{"formula": "NH2/NH-terminated amorphous Si3N4 (4.3 NH2/nm², 4.3 NH/nm²)", "case": "reaction Mo(CO)6 → MoC6O6(NH2)* (in which the surface's Si-N bond parts, with what it took from the surface in brackets) at a full inhibitor layer of benzenethiol (bound by PhSH + NH2* → C6H5S* + NH3; 3.4 per nm²), cell footprint 1.16 nm², gas pressure set to 10 Pa", "xc": "transition-state theory on rev-vdW-DF2//r2SCAN+rVV10", "remark": "not checked against measurements; its edge-sharing tetrahedra may be unusually reactive; one patch of a glass that a learned potential made; the slab has a lower form; with estimated vibrations", "log10 of the rate constant from the adsorbed state in s⁻¹ at 250 °C": -16.3}
{"formula": "bare Mo(110)", "case": "reaction HCOOH → O2CH* + H* (by O-H scission), 1.12 nm² cell, gas at 10 Pa", "xc": "transition-state theory on optB88-vdW//r2SCAN+rVV10", "remark": "r2SCAN+rVV10 missed its lab check on sticking probabilities; with estimated vibrations", "log10 of the rate constant from the adsorbed state in s⁻¹ at 250 °C": 8.2}
{"formula": "clean W(110)", "case": "reaction HfCpCl3 → C5H4Cl3Hf* + H* (by C-H scission; HfCpCl3 = trichloro(cyclopentadienyl)hafnium) at a full inhibitor layer of acetic acid (bound by AcOH → C2H3O2* + ½ H2; 7.4 per nm²), less one molecule per cell,, cell footprint 1.48 nm², gas pressure set to 10 Pa", "xc": "transition-state theory on optB88-vdW//r2SCAN+rVV10", "remark": "not checked against measurements; from a constrained structure, not a true saddle; with estimated vibrations", "log10 of the rate constant from the adsorbed state in s⁻¹ at 250 °C": -25.2}
{"formula": "bare Ru(0001)", "case": "reaction HfCp(NMe2)3 → Hf(C5H5)(NMe2)2* + NMe2* (HfCp(NMe2)3 = (cyclopentadienyl)tris(dimethylamido)hafnium) at a full inhibitor layer of acetylacetone (enol) (bound by Hacac → C5H7O2* + ½ H2; 2.5 per nm²), less one molecule per cell,, 1.57 nm² cell, gas at 10 Pa", "xc": "transition-state theory on optB88-vdW//r2SCAN+rVV10", "remark": "not checked against measurements; from a constrained structure, not a true saddle; with estimated vibrations", "log10 of the rate constant from the adsorbed state in s⁻¹ at 250 °C": -7.4}
{"formula": "a-HfO2 with an OH site density of 6.7 sites/nm²", "case": "reaction O-H* + Hf(MeCp)2Me(OMe) → O-Hf(MeCp)2(OMe)* + CH4 (Hf(MeCp)2Me(OMe) = methoxo(methyl)bis(methylcyclopentadienyl)hafnium) at a full inhibitor layer of (dimethylamino)trimethylsilane (bound by SiMe3(NMe2) + H* → SiC3H9* + C2H7N; 2.5 per nm²), cell footprint 1.19 nm², gas pressure set to 10 Pa", "xc": "transition-state theory on optB88-vdW//r2SCAN+rVV10", "remark": "not checked against measurements; a spectator ligand has slipped on or left its metal; one patch of a glass that a learned potential made; with estimated vibrations", "log10 of the rate constant from the adsorbed state in s⁻¹ at 250 °C": -13.2}
{"formula": "bare Cu(111)", "case": "reaction HfI4 → HfI3* + I* at a full inhibitor layer of acetylacetone (enol) (bound by Hacac → C5H7O2* + ½ H2; 2.7 per nm²), 1.48 nm² cell, gas at 10 Pa", "xc": "transition-state theory on rev-vdW-DF2//r2SCAN+rVV10", "remark": "not checked against measurements; from a constrained structure, not a true saddle; the inhibitors move aside, over an unknown barrier; the rate leaves out the wait in a deeper state, so may be far too fast; the top may be a constrained point on the way into the layer; with estimated vibrations", "log10 of the rate constant from the adsorbed state in s⁻¹ at 250 °C": 8.9}
{"formula": "a-SiO2 with an OH site density of 4.1 sites/nm²", "case": "reaction O-[C3H9Si]* + SiH(NMe2)3 → O-SiH(NMe2)2* + [C3H9Si]NMe2 (SiH(NMe2)3 = tris(dimethylamino)silane) at a full inhibitor layer of (dimethylamino)trimethylsilane (bound by SiMe3(NMe2) + H* → SiC3H9* + C2H7N; 2.8 per nm²), less one molecule per cell,, cell footprint 1.45 nm², gas pressure set to 10 Pa", "xc": "transition-state theory on optB88-vdW//r2SCAN+rVV10", "remark": "not checked against measurements; one patch of a glass that a learned potential made; the slab has a lower form; with estimated vibrations", "log10 of the rate constant from the adsorbed state in s⁻¹ at 250 °C": -13.0}
{"formula": "Cu2O(100) with 5.6 bridging OH per nm² (a model of copper's native oxide)", "case": "reaction HfCp(OMe)3 → Hf(C5H5)(OMe)2* + OMe* (with one of the surface's OH pulled off it and onto the Hf, so that the unit has no bond to the surface; HfCp(OMe)3 = (cyclopentadienyl)trimethoxohafnium), 1.43 nm² cell, gas at 10 Pa", "xc": "transition-state theory on HSE06-D3(BJ)//r2SCAN+rVV10", "remark": "r2SCAN+rVV10 missed its lab check on sticking probabilities; with estimated vibrations", "log10 of the rate constant from the adsorbed state in s⁻¹ at 250 °C": 8.2}
{"formula": "amorphous TiO2 with 4.1 OH per nm²", "case": "reaction [C5H7O2]* + MoO2Cl2 → Cl* + [C5H7O2]MoO2Cl* at a full inhibitor layer of acetylacetone (enol) (bound by Hacac + OH* → C5H7O2* + H2O; 2.0 per nm²), less one molecule per cell,, 1.46 nm² cell, gas at 10 Pa", "xc": "transition-state theory on ωB97M-V//r2SCAN+rVV10", "remark": "not checked against measurements; one patch of a glass that a learned potential made; with estimated vibrations", "log10 of the rate constant from the adsorbed state in s⁻¹ at 400 °C": 3.9}
{"formula": "a-Al2O3 with an OH site density of 7.2 sites/nm²", "case": "reaction O-H* + MoCp2H2 → O-MoH2(C5H5)* + CpH (MoCp2H2 = bis(cyclopentadienyl)dihydridomolybdenum) at a full inhibitor layer of acetic acid (bound by AcOH + OH* → C2H3O2* + H2O; 5.4 per nm²), less one molecule per cell,, cell footprint 1.11 nm², gas pressure set to 10 Pa", "xc": "transition-state theory on rev-vdW-DF2//r2SCAN+rVV10", "remark": "not checked against measurements; a higher saddle may lie on the way; an unconfirmed saddle; one patch of a glass that a learned potential made; the reference layer relaxed to a lower form; the slab has a lower form; with estimated vibrations", "log10 of the rate constant from the adsorbed state in s⁻¹ at 250 °C": -24.8}
{"formula": "amorphous MoO3, OH coverage 4.1 nm⁻² (native MoOx model)", "case": "reaction Mo(NMe2)4 → Mo(NMe2)3* + NMe2* (with one of the surface's O pulled off it and onto the Mo; Mo(NMe2)4 = tetrakis(dimethylamido)molybdenum), cell footprint 1.46 nm², gas pressure set to 10 Pa", "xc": "transition-state theory on HSE06-D3(BJ)//r2SCAN+rVV10", "remark": "r2SCAN+rVV10 missed its lab check on sticking probabilities; from a constrained structure, not a true saddle; its electronic state is in doubt; one patch of a glass that a learned potential made; with estimated vibrations", "log10 of the rate constant from the adsorbed state in s⁻¹ at 250 °C": -7.9}
{"formula": "hydroxylated monoclinic ZrO2(-111) facet bearing 4.5 bridging OH groups per square nanometer", "case": "reaction Hf(MeCp)2Me(OMe) → Hf(MeCp)2(OMe)* + Me* (Hf(MeCp)2Me(OMe) = methoxo(methyl)bis(methylcyclopentadienyl)hafnium), cell footprint 1.33 nm², gas pressure set to 10 Pa", "xc": "transition-state theory on rev-vdW-DF2//r2SCAN+rVV10", "remark": "this method missed its lab check on sticking probabilities; includes a rearrangement of the surface; with estimated vibrations", "log10 of the rate constant from the adsorbed state in s⁻¹ at 250 °C": 4.3}
{"formula": "a-Ta2O5 with an OH site density of 4.7 sites/nm²", "case": "reaction Ru(tmm)(CO)3 → Ru(tmm)(CO)2* + CO (Ru(tmm)(CO)3 = tricarbonyl(trimethylenemethane)ruthenium) at a full inhibitor layer of aniline (bound by aniline + OH* → C6H6N* + H2O; 3.9 per nm²), cell footprint 1.27 nm², gas pressure set to 10 Pa", "xc": "transition-state theory on ωB97M-V//r2SCAN+rVV10", "remark": "not checked against measurements; from a constrained structure, not a true saddle; one patch of a glass that a learned potential made; the slab has a lower form; with estimated vibrations", "log10 of the rate constant from the adsorbed state in s⁻¹ at 250 °C": -25.2}
{"formula": "AlN(0001) with 3/4 ML NH2 and 1/4 ML NH3 on the top-layer Al atoms", "case": "reaction N-H* + MoO2Cl2 → N-MoOCl2(OH)*, cell footprint 1.00 nm², gas pressure set to 10 Pa", "xc": "transition-state theory on ωB97M-V//r2SCAN+rVV10", "remark": "r2SCAN+rVV10 missed its lab check on sticking probabilities; a higher saddle may lie on the way; includes a surface proton's move; other bonds change too; the polar slab has an unscreened field; with estimated vibrations", "log10 of the rate constant from the adsorbed state in s⁻¹ at 250 °C": 8.6}
{"formula": "amorphous WO3 with 4.1 OH per nm² (a model of tungsten's native oxide)", "case": "reaction [C2H5O]* + MoO2Cl2 → Cl* + [C2H5O]MoO2Cl at a full inhibitor layer of ethanol (bound by EtOH + OH* → C2H5O* + H2O; 3.4 per nm²), 1.46 nm² cell, gas at 10 Pa", "xc": "transition-state theory on ωB97M-V//r2SCAN+rVV10", "remark": "not checked against measurements; from a constrained structure, not a true saddle; one patch of a glass that a learned potential made; the products lie above the transition state; with estimated vibrations", "log10 of the rate constant from the adsorbed state in s⁻¹ at 400 °C": -3.6}